{"compound": "aqueous acid–base equilibrium [Ag(CH2N5)(H2O)] ⇌ H⁺ + [Ag(CH2N5)(OH)]⁻", "system": "ligand, in any protonation state: 5-aminotetrazolate", "method": "ωB97M-V/SMD//B3LYP-D4 with 12 explicit outer waters", "remark": "this method missed its lab check; the method's mean absolute error on like measurements is 1.6 log units", "pKa at 25 °C": 9.8, "standard Gibbs energy of reaction at 25 °C [kJ/mol]": 56.1}
{"compound": "substitutional Ti on Al sites at the RuAl(110)/3C-SiC(111) interface (Si-terminated SiC)", "system": "substituting for Al 1.2 Å from the interface plane, one solute atom per 1.64 nm², matched at 13:20 surface cells, rotated by 16.1°, SiC strained by 0.8% and -1.3%", "method": "r2SCAN", "remark": "not checked against measurements; an idealized interface, with no sites tried inside the SiC; the host has moments that may be an artifact", "segregation energy from a substitutional site in bulk RuAl (negative if bound) [eV]": -0.04}
{"compound": "intermediate in the aqueous cleavage of the Ge-Si bond of GeH2-Si on an edge of a ten-atom cage cut from silicon and capped with H, as on a (100) face, with Si elsewhere (a cluster model of SiGe) by F⁻", "system": "3 further explicit waters, etchant at 1 mol/L, direct path with no adduct; at this point: with the bond broken and a new group on the center", "method": "ωB97M-V/SMD//B3LYP-D4", "intrinsic atomic orbital charge on the central Ge [e]": 0.70, "intrinsic atomic orbital charge on the leaving Si [e]": -0.40}
{"compound": "amorphous 2:1:3 indium-gallium-zinc oxide", "system": "Ga atom (bonded to 4 O at 1.79 to 1.89 Å), defect-free, quenched sample 7", "method": "LAK on r2SCAN geometries", "remark": "such values missed their lab check; a learned potential made the glass", "quadrupole coupling C_Q of ⁷¹Ga [MHz]": 17.3}
{"compound": "a 4-atom Rh cluster on hydroxylated monoclinic HfO2(-111), with 2.3 terminal OH and 2.3 bridging OH per nm²", "method": "r2SCAN+rVV10", "remark": "this method missed its lab check; reactions weren't searched for, so a lower one may exist", "energy of a form that breaks surface bonds, relative to the lowest intact form [eV]": -0.24}
{"compound": "bare NiAl(110)", "system": "ordered monolayer of the phosphonic acid C12H24F3O3P (R-PO(OH)2 → RPO3H* + ½ H2, R = 12,12,12-trifluorododecyl), 3.46 molecules per nm², 2 per cell", "method": "BEEF-vdW on rev-vdW-DF2 geometries", "remark": "this kind of calculation missed its lab check; such changes were mostly too negative", "change in work function on coating [eV]": -0.48}
{"compound": "amorphous In-Ga-Zn oxide (In:Ga:Zn = 4:1:1)", "system": "O atom (of a hydroxyl; neighbours In at 2.09 Å (which has 6 O), In at 2.19 Å (5 O); H at 0.976 Å; 0.98 Å from the defect) at interstitial H (charge +1; as a hydroxyl; nearest metals Zn at 2.5 Å, In at 2.6 Å, In at 2.6 Å, In at 3.3 Å and Zn at 3.4 Å), 1 eV broadening, energy scale calibrated to ZnO's measured peak", "method": "LAK with a full core hole on r2SCAN geometries", "remark": "not checked against measurements; a learned potential made the glass", "peak cross-section of the O K-edge absorption (1st of 2 peaks) [Mb]": 1.15, "peak cross-section of the O K-edge absorption (2nd of 2 peaks) [Mb]": 1.01}
{"compound": "α-quartz germanium dioxide", "system": "Al–N defect pair (Al(Ge)–N(O)), charge +1, C1 symmetry, local vibrational mode: the highest of 5 found about its light atoms, mainly a stretch of O-N", "method": "HSE06 at r2SCAN's lattice", "remark": "its lab check passed, but had no case like this", "harmonic wavenumber [cm-1]": 1263}